Simulation summary

| formula | space group | case | functional | remark | result |
|---|---|---|---|---|---|
| hexagonal Fe₉SrAs₃P₂ | P6₃/mmc, No. 194 | - | PBE | - | maximum local spin moment 2.050 Bohr magnetons |
| Mg4CuSe5 | I4/mmm | +0.75% biaxial strain in the (001) plane | PBEsol | - | volume 20 A^3/atom |
| orthorhombic Co₅Ru₃ | Pmm2, No. 25 | - | LDA | doubtful | formation energy 0.1 eV per atom |
| trigonal TiSi₃C₄ | P3m1, No. 156 | (0001) in-plane biaxial strain of +0.8% | PBEsol | - | ε⊥ (normal to the (0001) plane) -0.303 % |
| tetragonal titanium orthosilicate | P-42₁m, No. 113 | - | PBE | - | electron band mass 2.14 m₀ |
| HfTiO4 | I-4m2 | -2.4% biaxial strain in the (001) plane | MACE-MPA-0 (machine-learned potential) | - | minimum optical phonon frequency ω_min at the Γ point (imaginary modes negative) -56.61 cm⁻¹ |
| orthorhombic hafnium germanate | Cmmm, No. 65 | [001]–[100] shear strain: +5.4% | BLYP | without LO-TO splitting | highest-frequency Γ mode without LO–TO splitting 759 cm⁻¹ |
| tetragonal Ru₂CaSrO₆ | I-42m, No. 121 | (001)-plane biaxial strain: +2.4%, cell clamped out of plane | MACE-MPA-0 (machine-learned potential) | - | strain energy 13.54 meV atom⁻¹; mean in-plane stress σ∥ (positive = tensile) 7.044 GPa |